DFT results

Crystal & System & Theory & Remark & Result \\
\hline
β-Si$_{3}$N$_{4}$(0001) with 6.0 NH$_{2}$/nm² and 6.0 NH/nm² & band of the rock of NH2 bonded to Si (3 modes per cell) at the reacting site before the step N-H* + Mo(NtBu)2(NMe2)2 → N-Mo(NtBu)2(NMe2)* + HNMe2, 1.5 nm² cell & DFT-PBEsol & such values missed their lab check in r2SCAN+rVV10 & harmonic wavenumber (intensity-weighted mean) 869 cm-1 \\
amorphous multicomponent oxide with In, Ga and Zn cations in a mole ratio of 1:3:6 & O atom (bonded to 1 Ga and 3 Zn; 3.80 Å from the defect) at an O vacancy (charge +2; the missing O was bonded to 1 Ga and 2 Zn; nearest metals Zn at 2.3 Å, Zn at 2.4 Å, Ga at 2.5 Å, Zn at 2.9 Å and Ga at 3.0 Å) & DFT-r2SCAN & not checked against measurements; a learned potential made the glass; without the cell's charged background, about 0.2 eV higher per unit of positive charge; with the core hole its sign may differ & initial-state O 1s binding-energy shift (relative to its element's mean in the defect-free film) 0.20 eV; initial-state O 1s binding-energy shift (relative to the same atom without the defect) 0.04 eV \\